Calculated properties

1. ordered W$_{0.5}$Mo$_{0.5}$ in Cmme, #67, neutral hydrogen at an interstitial site (H$_{\mathrm{i}}$), 36-site supercell: DFT (PBEsol) largest displacement of a host atom 0.072 Å
2. orthorhombic yttrium nickelate perovskite, neutral vacant oxygen site (Va$_{\mathrm{O}}$) (4-fold site), 40-site supercell: DFT (PBE) largest displacement of a host atom 0.125 Å